Crystal & Symmetry & System & Theory & Remark & Result \\
\hline
Pb$_5$SnTe$_6$ & C2/m & biaxially strained by +2.25% in the (100) plane & HSE06 & - & lowest Γ-point phonon frequency excluding acoustic modes (imaginary reported as negative) -41.95 1/cm \\
Sn7Ge9 & P3m1 & - & GFN1-xTB (tight binding) & without LO-TO splitting & highest-frequency Γ mode without LO–TO splitting 267 1/cm \\
Bi$_4$S$_3$OCl$_4$ & P3m1 & - & PBEsol & doubtful & electron effective mass 0.76 m0 \\
Ti$_2$C (dititanium carbide) & Fd$\bar{3}$m & - & r²SCAN & - & λ$_{ep}$ 0.172; electron mean free path (EMFP) at 300 K 9.358 nm \\
NaGeSb & R3m & - & N12 & - & formation energy -0.13 eV/atom \\
GaAl$_3$As$_2$Bi$_2$ & P3m1 & - & HSE06 & - & calculated bandgap energy 0.00 eV \\
In$_2$CuGa$_3$O$_6$ & C2/m & biaxially strained by +3% in the (001) plane & MACE-MPA-0 (machine-learned potential) & - & E(ε) − E(0) 18.58 meV/atom; average in-plane stress (tensile positive) 7.228 GPa \\
Te$_2$O$_3$F$_2$ & P$\bar{1}$ & biaxially strained by +1% in the (001) plane & PET-MAD-S 1.6+D3(BJ) (machine-learned potential) & - & atomic volume 14.3 A^3/atom \\
C54 RuAl$_2$ & - & at 3 GPa & r²SCAN & - & lowest Γ-point phonon frequency excluding acoustic modes (imaginary reported as negative) 136.5 1/cm \\
OsSb4 & C2221 & - & r²SCAN & doubtful & hole conductivity effective mass (directional harmonic mean) 0.665 m0 \\
Mg$_6$NiPtPd$_4$ & I4/mmm & under uniaxial strain of -1.6% in the [001] direction & LDA & - & density of states within about 0.4 eV of the Fermi energy 0.329 states/eV per atom \\
Ba$_2$PI & P$\bar{3}$m1 & - & r²SCAN & - & lowest Γ-point phonon frequency excluding acoustic modes (imaginary reported as negative) 47.61 1/cm \\